First-principles data

Q: What does SCAN give for Nb2Mn4Si5 (Ibam, orthorhombic)?
A: The volume is 13.1 Å³/atom.

Experimentally, MoO3 (orthorhombic, Pnma) has a formation enthalpy of -745 kJ/mol (298 K).
Q: What does r²SCAN give for molybdenum trioxide (MoO3) (P212121, orthorhombic)?
A: The formation energy is -1.95 eV/atom.

Task: estimate the LDA result for the (113) Ir6BeGa4Al surface (P4mm, tetragonal).
Answer: surface energy 1.96 J/m2

Q: What does r2SCAN+rVV10 give for KPb5ScO12 (Cm, monoclinic)?
A: The shear modulus is 27 GPa and the Young's modulus is 71 GPa.

Task: estimate the r2SCAN+rVV10 result for BaMg2Bi2 (P-3m1, trigonal).
Answer: bulk modulus 37 GPa

Task: estimate the r²SCAN result for ScGeO (P4/nmm, tetragonal).
Answer: volume 15.6 Å³/atom

Task: estimate the r²SCAN result for Cd2Zn3Se3S2 (Cmc21, orthorhombic).
Answer: volume 23.7 Å³/atom

Q: What does DD-RSH-CAM give for Si2ON2 (Cmc21)?
A: The calculated excess of the least direct gap over the band gap by DD-RSH-CAM is 0.00 eV.

Q: What does r2SCAN+rVV10 give for RbPb2BiSe4 (R3m)?
A: The volume is 30.6 Å³/atom.

Task: estimate the r2SCAN+rVV10 result for Ba2Y3Te6 (C2/m, monoclinic).
Answer: calculated band gap 0.00 eV

Q: What does r2SCAN+rVV10 give for the (101) Zn2AsBr surface (I-42d, tetragonal)?
A: The surface energy is 0.43 J/m2.

Q: What does r²SCAN give for Ni5Pt3O12 (R3c, rhombohedral)?
A: The volume is 10.0 Å³/atom.

Q: What does r²SCAN give for BaCu3Al2 (Cmcm)?
A: The density is 5.64 g/cm³, the energy above competing phases is 4 meV/atom, the cohesive energy is 3.74 eV/atom and the states at Fermi level is 0.46 per eV per atom.

Task: estimate the r²SCAN result for V3Pd22In7 (Cmmm).
Answer: density 10.83 g/cm³, energy above competing phases 31 meV/atom, cohesive energy 4.23 eV/atom and states at Fermi level 0.49 per eV per atom

Q: What does HSE06 give for Ga23Si2As12P11 (P3m1, trigonal)?
A: The calculated band gap is 0.67 eV.

Task: estimate the BEEF-vdW against the same mixture relaxed again result for Cu2InBSe4 (I-4, tetragonal) (compare: mixture).
Answer: energy in BEEF-vdW above the mixture of its competing phases 53 meV per atom